DFT results

Calculations on a hafnium-for-zirconium substitution (HfZr) in tetragonal ZrTi2AgN in #123 (dopant: Hf, 25%) with r2SCAN+SOC yield a DOS within ~0.4 eV of EF of 0.727 states/eV per atom.
With DFT-r2SCAN, we obtain for a (001) film of BaNiSi (about 8 Å thick (on the ordered crystal's own axes)) a workfunction of 4.05 eV.
Calculations on the (11-20) surface of RhPt3 in R-3m (12.4 Å film) with r2SCAN+SOC (remark: doubtful: it includes the strain energy of another functional's geometry) yield a surface energy γ of 2.19 J m-2.
Calculations on a trigonal Ca2PbBr6(10-11) slab in #162 (d_slab = 9.0 Å) with DFT-HSE06 yield a computed electronic band gap of 4.56 eV.
Calculations on a gallium-for-indium substitution (GaIn) (site 2 of 2) in orthorhombic In3AlP2As2 in #38 (sublattice concentration 1/12) with DFT-HSE06 (remark: doubtful: it includes the strain energy of another functional's geometry) yield an energy of substitution of -0.31 eV.
Calculations on trigonal HfTa3V8 in #156 with r2SCAN+D3(BJ) yield a DOS within ~0.4 eV of EF of 1.170 states/eV per atom.
Calculations on a thin film exposing the (110) face of Sr4ZnIn (≈8 Å thick, In → Ga substitution at the outermost In sites) with DFT-HSE06 yield a workfunction of 2.80 eV.
With r2SCAN+D3(BJ)+SOC, we obtain for Ga5AlN3Sb3 in Cm (remark: doubtful: the gap is so narrow that the bands may be crossed or inverted) a computed minimum direct energy gap of 0.397 eV.
With DFT-HSE06, we obtain for a niobium-for-tantalum substitution (Nb_Ta) in tetragonal TaVPd6 in #123 (sublattice concentration 1/4) (remark: doubtful: the cell isn't fully relaxed) a DOS within ~0.4 eV of EF of 0.241 states/eV per atom, a spin polarisation in the vicinity of the Fermi level of 54.25 %, a total spin magnetic moment of the cell of 8.971 μB and a highest spin magnetic moment among all atomic sites of 2.374 μB.
With DFT (LDA), we obtain for rhombohedral SrNiCuSi in #160 a DOS within ~0.2 eV of EF of 0.467 states/eV per atom and a Fermi velocity averaged over the Fermi surface of 5.547 10⁵ m/s.
Calculations on tetragonal TiMnCu4Ga2 in #123 with DFT-r2SCAN yield a DOS within ~0.4 eV of EF of 0.343 states/eV per atom, a spin polarisation in the vicinity of the Fermi level of 11.27 % and a highest spin magnetic moment among all atomic sites of 3.925 μB.
Calculations on a monoclinic Mn2Ta2O7(010) slab in #12 (d_slab = 8.9 Å) with HSE12s (remark: not the ground state) yield an EA of 2.51 eV.
With BLYP, we obtain for a tetragonal Cs2AuBr7(100) slab in #139 (d_slab = 11.9 Å) a computed minimum direct energy gap of 0.935 eV.
With DFT (LDA), we obtain for the neutral cobalt vacancy (VCo) in hexagonal Ti5Co in #194 (supercell size: 36 atoms, chemical potential limit: Ti-rich) (remark: doubtful: it includes the strain energy of another functional's geometry) a formation energy E_f of 1.44 eV.
With r2SCAN+rVV10, we obtain for a silver-for-ruthenium substitution (AgRu) in cubic LaYRuPd in #216 (sublattice concentration 1/8) a DOS within ~0.4 eV of EF of 0.492 states/eV per atom.
Calculations on a sheet of ZrPtSSe3 in Pm (1 layer) with PET-OMAD-S+D3(BJ) (machine-learned potential) yield a cleavage energy Ecl of 0.80 J m-2.
With DFT-r2SCAN, we obtain for a monoclinic RbVCl6(010) slab in #12 (d_slab = 10.3 Å) an E_vac − E_VBM of 7.52 eV.
Calculations on Nb substituting for Fe in Co2FeSi in Fm-3m (1 in 8) with SevenNet-l3i5 (machine-learned potential) yield an energy of substitution of 0.02 eV.
With B1WC, we obtain for neutral antisite cadmium on the zinc sublattice (CdZn) (site 1 of 2) in trigonal CdZn5O6 in #157 (36-atom simulation cell) a computed largest energy gap near the Fermi level of 1.734 eV and a computed E_gap (HOMO-LUMO) of 1.734 eV.
Calculations on a neutral Sc-on-Ba antisite in Ba2ScPbO6 in Fm-3m (30-atom cell, from the pure elements) with r2SCAN+rVV10 yield a formation energy E_f of -1.87 eV.
Calculations on rhombohedral RbKPb2I6 in #146 with SG4 yield a computed largest energy gap near the Fermi level of 1.859 eV and a computed E_gap (HOMO-LUMO) of 1.859 eV.
Calculations on orthorhombic TiIn in #51 with mTASK (remark: doubtful) yield a Fermi velocity averaged over the Fermi surface of 2.924 10⁵ m/s.
Calculations on the neutral oxygen vacancy (VO) (3-fold site) in rhombohedral NiBi2PtO6 in #146 (30-site supercell, all Δμ = 0 relative to the elemental phases) with DFT-HSE06 yield a formation energy E_f of 2.35 eV.
Calculations on the (11-20) surface of CoPtNiAl in R3m (4.0 Å film) with DFT-HSE06 yield a DOS within ~0.2 eV of EF of 0.238 states/eV per atom, a spin polarisation in the vicinity of the Fermi level of 38.93 % and a highest spin magnetic moment among all atomic sites of 2.134 μB.
Calculations on the (001) surface of monoclinic gadolinium niobate (GdNbO4) in #13 (d_slab = 10.6 Å) with DFT-HSE06 yield a magnetic moment per atom of 1.17 μ_B/atom.
Calculations on La3InGa in Fmmm with DFT-PBEsol yield a DOS within ~0.4 eV of EF of 0.907 states/eV per atom.
With HSE06+D3(BJ), we obtain for a tellurium-for-selenium substitution (TeSe) in rhombohedral Sb3Se2 in #166 (sublattice concentration 1/14) a DOS within ~0.4 eV of EF of 0.416 states/eV per atom.
With DFT-HSE06, we obtain for neutral interstitial hafnium (Hf_i) in rhombohedral HfRe3S4Te4 in #160 (24-site supercell, all Δμ = 0 relative to the elemental phases) (remark: doubtful: it includes the strain energy of another functional's geometry) a formation energy E_f of -0.41 eV.
With DFT-r2SCAN, we obtain for the neutral titanium vacancy (VTi) in cubic Ti3Cu in #223 (32-atom simulation cell) a mean outward relaxation of the nearest neighbours around the defect of -0.047 Å and a maximum host-atom displacement of 0.487 Å.
Calculations on a monoclinic CsAsH(010) slab in #12 (d_slab = 14.1 Å) with r2SCAN+D3(BJ)+SOC (remark: doubtful: it includes the strain energy of another functional's geometry) yield a surface energy γ of 0.45 J m-2.
With DFT-HSE06, we obtain for the (110) surface of Cd3HgSe4 in Pmn21 (11.3 Å film) an average nearest-neighbor distance of 2.603 Å, a film thickness measured between the outermost atomic centers of 10.75 Å and a smallest interatomic separation of 2.540 Å.
With OFR2, we obtain for cubic Fe4Co8InGa3 in #221 (remark: doubtful: it includes the strain energy of another functional's geometry) an energy of mixing ΔE_mix (reference states: FeCo2Ga and FeCo2In, both in space group Fm-3m) of 9.727 meV/atom.